DFT results

r2SCAN+rVV10 run on α-quartz SiO₂(0001) surface with 9.7 geminal OH groups per nm², etch step (*O)2SiF2 + HCl(g) + H2O(g) → (*O)SiClF2 + *OH + H2O(g) (HCl breaking the Si-O back bond, with H2O as the proton's relay), supercell cross-section 1.44 nm² (remark: this method missed its lab check on barriers; a higher saddle may lie on the way; the saddle covers only a later part of the step; the saddle covers only part of the step) finished: reverse barrier (from the adsorbed products) = 0.50 eV
RPBE//r2SCAN+rVV10 run on silicon (100) surface in the 2×1 reconstruction with one fluorine atom at each end of every dimer, etch step (*Si)CF3 → *SiF + CF2(g) (CF2 leaving; once the site has reacted with 2 F2; C in place of the reacting Si atom), supercell cross-section 1.18 nm² (remark: r2SCAN+rVV10 missed its lab check on barriers; a lower path may exist; may include the relief of strain in an etched pit; other bonds change too; the saddle covers only part of the step) finished: reverse barrier (from an intermediate) = 1.23 eV
DFT-r2SCAN run on a regular Si-Si bond near the interface of SiO2 on Si(001), 0.2 Å into the amorphous SiO2 from interface 2, total charge +1, reaction: Si-H-Si → Si-Si + H on a nearby anion (remark: one path at one site in one model; the products have a lower arrangement; not checked against measurements) finished: reverse barrier = 1.11 eV, reaction energy (final less initial state) = 0.48 eV
HSE06-D3(BJ)//r2SCAN+rVV10 run on Si₀.₅Ge₀.₅(100)-2×1 capped with one H per dimer atom, etch step (*Ge)2(*SiH)GeH + H2O2(g) → (*Ge)(*SiH)GeH(OH) + *Ge(OH) (H2O2 breaking the Ge-Ge back bond), 1.22 nm^2 surface supercell (remark: r2SCAN+rVV10 missed its lab check on barriers; a higher saddle may lie on the way; a lower path may exist; a structure isn't fully relaxed; its electronic state is in doubt; one random arrangement of the alloy; other bonds change too; the etchant has already bound at the start; the saddle covers only part of the step; the saddle may be that of another motion) finished: reverse barrier (from an intermediate) = 5.70 eV